Simulation summary

When C12H16CdN2S8 (space group C2/m) (+1.6% biaxial strain in the (010) plane, other dimensions held) is calculated with rVV10 (remark: doubtful), the directional harmonic mean hole mass ⟨1/m_h*⟩⁻¹ is 2.470 m_0.
When CsAsCl6 (space group F-43m) is calculated with r2SCAN (remark: doubtful), the directional harmonic mean hole mass ⟨1/m_h*⟩⁻¹ is 2.550 m_0.
When C7H5I2NO2 (space group P-1) is calculated with r2SCAN, the directional harmonic mean hole mass ⟨1/m_h*⟩⁻¹ is 2.075 m_0.
We ran r2SCAN on Pb6STe5 (space group C2/m) ((010) biaxial strain, ε = -2%) and found that its directional harmonic mean hole mass ⟨1/m_h*⟩⁻¹ is 0.126 m_0, its strain energy per atom is 7.529 meV atom⁻¹ and its mean biaxial stress (tension positive) is -1.849 GPa.
When Cd3Zn2STe4 (space group Cm) is calculated with GLLB-SC, the directional harmonic mean hole mass ⟨1/m_h*⟩⁻¹ is 0.228 m_0.
We ran r2SCAN on ordered SrCaSi0.5Ge0.5 (space group Imma) ((001) biaxial strain, ε = -1.5%) and found that its directional harmonic mean hole mass ⟨1/m_h*⟩⁻¹ is 0.362 m_0, its strain energy per atom is 2.489 meV atom⁻¹ and its mean biaxial stress (tension positive) is -0.818 GPa.
We ran PBEsol on SrZrBiSbO8 (space group Cm) and found that its directional harmonic mean hole mass ⟨1/m_h*⟩⁻¹ is 2.569 m_0.
We ran rVV10 on CCl2F3I (space group Cmce) (under uniaxial strain of -1.2% in the [001] direction) and found that its directional harmonic mean hole mass ⟨1/m_h*⟩⁻¹ is 1.297 m_0, its strain energy per atom is 0.035 meV atom⁻¹ and its uniaxial stress σ (positive in tension) is -0.086 GPa.
We ran LDA on ordered Sr0.5Ca0.5MoO4 (space group I-4) and found that its directional harmonic mean hole mass ⟨1/m_h*⟩⁻¹ is 2.306 m_0.
We ran vdW-DF2 on Y3AsO6 (space group R-3) and found that its directional harmonic mean hole mass ⟨1/m_h*⟩⁻¹ is 1.910 m_0.
When Na2AgPS4 (space group I-4) is calculated with r2SCAN, the directional harmonic mean hole mass ⟨1/m_h*⟩⁻¹ is 0.965 m_0.
We ran GLLB-SC on silica (space group P1) (remark: doubtful) and found that its directional harmonic mean hole mass ⟨1/m_h*⟩⁻¹ is 5.095 m_0.
We ran PBEsol on SrCaTeO5 (space group P1) (remark: doubtful) and found that its directional harmonic mean hole mass ⟨1/m_h*⟩⁻¹ is 3.257 m_0.
We ran PBEsol on NaLiGeTeO6 (space group R3) ((0001) biaxial strain, ε = +2%) (remark: doubtful) and found that its directional harmonic mean hole mass ⟨1/m_h*⟩⁻¹ is 4.442 m_0.
We ran LDA on RbAgC2 (space group P42/mmc) (remark: doubtful: it relaxed to a cell whose proportions differ from the given one's by over 8%) and found that its directional harmonic mean hole mass ⟨1/m_h*⟩⁻¹ is 1.857 m_0.
We ran PBEsol on ordered BaLaCuSe1.5S1.5 (space group Pm) ((001) biaxial strain, ε = +1.5%) (remark: doubtful) and found that its directional harmonic mean hole mass ⟨1/m_h*⟩⁻¹ is 1.484 m_0.
We ran r2SCAN+D3(BJ) on CBr2Se4 (space group Pna21) (under uniaxial strain of +1.5% in the [010] direction) (remark: doubtful: it relaxed to a cell whose proportions differ from the given one's by over 8%) and found that its directional harmonic mean hole mass ⟨1/m_h*⟩⁻¹ is 2.737 m_0, its strain energy per atom is 0.235 meV atom⁻¹ and its uniaxial stress σ (positive in tension) is 0.178 GPa.
We ran PBEsol on zinc sulfide (space group P3m1) and found that its directional harmonic mean hole mass ⟨1/m_h*⟩⁻¹ is 0.377 m_0. Experimentally, ZnS (phase not stated) has a hole mass of 0.59 m_e.
When C8H6N2O2S4 (space group P-1) (under an applied pressure of 1.5 GPa) is calculated with BEEF-vdW, the directional harmonic mean hole mass ⟨1/m_h*⟩⁻¹ is 0.651 m_0.
When KH2I (space group P21/m) is calculated with rev-vdW-DF2, the directional harmonic mean hole mass ⟨1/m_h*⟩⁻¹ is 1.445 m_0.
We ran LDA on ordered ZnS0.5Se0.5 (space group Cm) and found that its directional harmonic mean hole mass ⟨1/m_h*⟩⁻¹ is 0.382 m_0.
When GaAlSTeSe (space group P1) ((100) biaxial strain, ε = -1%) is calculated with r2SCAN, the directional harmonic mean hole mass ⟨1/m_h*⟩⁻¹ is 0.630 m_0, the median ħω of optical transitions is 5.522 eV, the strain energy per atom is 1.488 meV atom⁻¹ and the mean biaxial stress (tension positive) is -0.831 GPa.
When acetonitrile (space group Cmc21) (under an applied pressure of 3 GPa) is calculated with r2SCAN+D4, the directional harmonic mean hole mass ⟨1/m_h*⟩⁻¹ is 1.473 m_0.
When bismuthinite (bismuth sulfide) (+3% biaxial strain in (100), no Poisson relaxation) is calculated with rev-vdW-DF2, the directional harmonic mean hole mass ⟨1/m_h*⟩⁻¹ is 1.808 m_0, the strain energy per atom is 13.07 meV atom⁻¹ and the mean biaxial stress (tension positive) is 2.666 GPa.